Computed values

1. sulfur on the oxygen site near the a-HfO$_{2}$/1L-MoS$_{2}$ interface, 6.0 Å from interface 1 in a-HfO$_{2}$, coordinated by 3 Hf: r²SCAN+rVV10 (remark: one site in one model; shallow levels aren't counted) stable charge q (E$_{F}$ at the ML MoS$_{2}$ VBM) 2 e, q$_{stable}$ (E$_{F}$ = E$_{CBM}$ of monolayer MoS$_{2}$) 0.00 e